{"formula": "dehydrated amorphous SiO2 surface exposing strained silicon atoms and bearing 1.4 free OH groups per square nanometer", "case": "C atom (in C3H8N; bonded to 3 H and N) of reacted Zr(NEtMe)4 (split into C9H24N3Zr (on O and Si) and C3H8N (on Si)), surface coverage 0.69 nm⁻²", "xc": "r²SCAN on r²SCAN+rVV10 geometries", "remark": "one small patch, and a learned potential made the glass; the surface is metastable, as it has a lower form; other products may be lower", "ground-state partial charge on C from Bader analysis [e]": 0.39, "QTAIM charge of C in the presence of the core hole, including the hole's charge [e]": -0.76, "increase in the adsorbate's Bader electron population with the core hole (an overestimate of the charge transfer)": 0.04}
{"formula": "Ru(0001), with a quarter layer of O in hcp hollows (2×2)", "case": "C atom (bonded to O and Ru, and to 3 Ru of the surface; one of 3 alike) of intact adsorbed tricarbonyl(1,3-cyclohexadiene)ruthenium, coverage 0.99 per nm²", "xc": "r²SCAN on r²SCAN+rVV10 geometries", "ground-state partial charge on C from Bader analysis [e]": 0.49, "QTAIM charge of C in the presence of the core hole, including the hole's charge [e]": -0.21, "increase in the adsorbate's Bader electron population with the core hole (an overestimate of the charge transfer)": 1.08, "spread of the C 1s initial-state shifts across like atoms (highest minus lowest) [eV]": 0.09}